Computed values

Within r2SCAN meta-GGA, ZnGa2ON2 (P3m1) is found to have a formation energy per atom of -0.97 eV atom⁻¹.
Within r2SCAN meta-GGA, InHfN2 (R-3m) is found to have a formation energy per atom of -0.82 eV atom⁻¹.
Within r2SCAN meta-GGA, Mg3B5C (P-62m) is found to have a formation energy per atom of -0.17 eV atom⁻¹.
Within r²SCAN+U, Ca2FeOsO6 (Cmc21) is found to have a formation energy per atom of -2.30 eV atom⁻¹.
Within r²SCAN+rVV10, In4Bi3 (P21/m) is found to have a formation energy per atom of -0.01 eV atom⁻¹.
Within r²SCAN+rVV10, InSi2P (Pmn21) is found to have a formation energy per atom of -0.13 eV atom⁻¹.
Within r²SCAN+rVV10, InS (Pnma) is found to have a formation energy per atom of -0.69 eV atom⁻¹. Experimentally, InS (Pnnm) has a formation enthalpy of -138.1 kJ/mol, or -0.7157 eV/atom (298.15 K).
Within r2SCAN meta-GGA, RhBO3 (R-3c) is found to have a formation energy per atom of -1.76 eV atom⁻¹.
Na4AgPO4 (P21/c) was studied in r2SCAN meta-GGA, where its formation energy per atom equals -1.83 eV atom⁻¹.
Within r2SCAN meta-GGA, Sr2PtInGaAs3 (P3m1) is found to have a formation energy per atom of -0.90 eV atom⁻¹.
Within r2SCAN meta-GGA, TiNbO4 (I-4m2) is found to have a formation energy per atom of -3.02 eV atom⁻¹.
Within r²SCAN+rVV10, Sr5BiS2F9 (P4mm) is found to have a formation energy per atom of -3.59 eV atom⁻¹.